Calculated properties

non-crystalline Ga-Zn oxide of metal composition Ga:Zn = 2:1, O atom (bonded to 2 Ga and 1 Zn; 3.64 Å from the defect) (the lower in shift of 2 such) at interstitial H (charge -1; as H on metal; nearest metals Zn at 1.6 Å, Ga at 1.9 Å, Ga at 2.9 Å, Ga at 2.9 Å and Ga at 3.0 Å) by r2SCAN meta-GGA (remark: not checked against measurements; a learned potential made the glass; usually not the lowest form at this charge; without the cell's charged background, about 0.2 eV higher per unit of positive charge; with the core hole its sign may differ) => O 1s binding energy shift in the initial-state approximation, relative to the O mean in the pristine film -0.62 eV, initial-state O 1s core-level binding energy shift relative to the same atom in the defect-free structure -0.05 eV
Al2O3 film on (0001)-oriented 4H-SiC, O vacancy (charge 0; 1.8 Å into the amorphous Al2O3 from the interface at the C face (000-1) of 4H-SiC; nearest its centre are Al at 1.5 Å, Al at 1.8 Å and Al at 1.9 Å) in a stack by PBEsol on HSE06 geometries (remark: atoms' shifts narrowly missed their lab check; one small model of the interface) => Al 2p ΔBE due to the defect (initial state, single atom, r = 1.5 Å from the defect centre) -0.09 eV, Al 2p ΔBE due to the defect (initial state, single atom, r = 1.8 Å from the defect centre) -0.15 eV, Al 2p ΔBE due to the defect (initial state, single atom, r = 1.9 Å from the defect centre) 0.21 eV, O 1s ΔBE due to the defect (initial state, single atom, r = 2.4 Å from the defect centre) 0.36 eV, O 1s ΔBE due to the defect (initial state, single atom, r = 2.5 Å from the defect centre) 0.04 eV, O 1s ΔBE due to the defect (initial state, single atom, r = 2.6 Å from the defect centre) 0.07 eV
wurtzite GaN (space group P63mc), P on N's site next to interstitial F, net spin 0 μB at charge +1 and 1 μB at charge 0 by r2SCAN meta-GGA (remark: one charge is never the lowest (negative U); this method missed its lab check) => (0/+) defect level above the top of the valence band 1.04 eV, (0/+) defect level below the bottom of the conduction band 1.33 eV
the reaction HCl* → Cl* + H* on Al/Rh-terminated RhAl(110) precovered with 6.9 Cl per nm², 1.01 nm² cell by optB88-vdW//rev-vdW-DF2 (remark: the same calculation in rev-vdW-DF2 missed its lab check on clean surfaces' barriers; any barrier to entering the layer is left out) => transition-state energy relative to the gas-phase reactant -0.08 eV
clean Au(111), ordered monolayer of the phosphonic acid C6H6F9O3P (R-PO(OH)2 → RPO3H* + ½ H2, R = 1H,1H,2H,2H-perfluorohexyl), coverage 2.75 molecules nm⁻², 1 per surface cell by r²SCAN+rVV10 on rev-vdW-DF2 geometries (remark: not checked against measurements; without the herringbone reconstruction) => energy of reaction per attached molecule starting from the unfunctionalised substrate and the gas (negative if downhill) -1.02 eV, substrate workfunction (WF) before SAM deposition 5.28 eV
fluorine-passivated Si(100)-2×1 surface with a single F on every dimer atom, N atom (bonded to 3 Si of the surface) of reacted NF3 (split into N (on Si) and 3 × F (on Si)), adsorbate coverage of 0.85 per nm² by r²SCAN ΔSCF on r²SCAN+rVV10 geometries (remark: other products may be lower) => binding energy E_b of the nitrogen 1s level with respect to the vacuum level of the surface without adsorbates (calibrated to one measured line) 404.02 eV
SiHCl3/hexagonal La2O3(0001) (clean), coverage 0.83 per nm², reacted: split into SiHCl2 (on La and O) and Cl (on La), 1 Si-Cl bond opened by r²SCAN+rVV10 (remark: not checked against measurements; other products may be lower) => reactive adsorption energy E_ads vs. gas-phase adsorbate (more negative = stronger binding) -2.59 eV
clean Ir(111), N atom (in C4H12N2Ti; bonded to 2 C and Ti, and to Ir of the surface) of the adsorbed product of the step Ti(NMe2)3* → Ti(NMe2)2* + NMe2* (earlier: Ti(NMe2)4 dissociates at its bond to NMe2), adsorbate coverage of 0.98 per nm² by RPBE ΔSCF on r²SCAN+rVV10 geometries (remark: its lab check passed, but had no case like this; the product may have lower forms) => N 1s BE (vs. E_F, one-point calibration to experiment) 398.52 eV
non-crystalline Ga-Zn oxide of metal composition Ga:Zn = 1:1, O atom (bonded to 2 Ga and 2 Zn; to 1 Ga and 2 Zn without the defect; 3.19 Å from the defect) at an O vacancy with one H 2.5 Å away (charge -1; as H on metal; the missing O was bonded to 1 Ga and 2 Zn; the metals nearest to the vacant site are Ga at 1.6 Å, Zn at 1.7 Å, Zn at 2.2 Å, Ga at 2.9 Å and Ga at 3.3 Å) by r2SCAN meta-GGA (remark: not checked against measurements; a learned potential made the glass; metals trap two of the electrons; without the cell's charged background, about 0.2 eV higher per unit of positive charge; with the core hole its sign may differ) => O 1s binding energy shift in the initial-state approximation, relative to the O mean in the pristine film -0.22 eV, initial-state O 1s core-level binding energy shift relative to the same atom in the defect-free structure -0.06 eV
alpha-quartz GeO2 (space group P3121, #152), F_O–Y_Ge center, charge -1, spin 1/2, about C1 symmetry, nucleus: Ge with 3 O at 1.77 to 1.79 Å, with the most spin by HSE06 hybrid DFT (remark: this charge is never the stable one; the isotropic part lacks core polarization) => ⁷³Ge hyperfine principal value A_1 (ordered by increasing magnitude) -623 MHz, germanium-73 hyperfine tensor eigenvalue with the middle absolute value -625 MHz, ⁷³Ge principal hyperfine coupling constant (largest in magnitude) -677 MHz
Cl-covered Cu(111) (9.1 Cl nm⁻², added to the bare surface), one impact of a neutral 15 eV Ar atom, impinging along the normal, 0.1 Å off the middle of the widest gap between top atoms, lateral distances 0.09 Å to Cu sitting 0.5 Å below the top and 1.39 Å to Cu sitting 2.5 Å below the top, 0 K slab, depths referenced to the host's top atom (positive below, negative above) by r²SCAN molecular dynamics (remark: one trajectory, not a mean) => slab kinetic energy at 1.3 fs 0.00 eV, slab kinetic energy at 8.9 fs 0.00 eV, slab kinetic energy at 16.6 fs 0.00 eV, slab kinetic energy at 24.3 fs 0.01 eV, slab kinetic energy at 34.9 fs 3.48 eV, slab kinetic energy at 60.2 fs 6.56 eV
TS2 for Zr–O bond cleavage of Zr(OSiH3)2(OH)–OSiH3 by HF in water, a cluster model of zirconium silicate, 3 further explicit waters, etchant at 1 mol/L, a path on which the metal first binds the new group; at this point: 2 H transfers by ωB97M-V/SMD//B3LYP-D4 => Wiberg index of the scissile Zr–O bond to the leaving group 0.41, IAO-derived charge of the zirconium center 1.76 e, leaving-oxygen IAO charge -0.94 e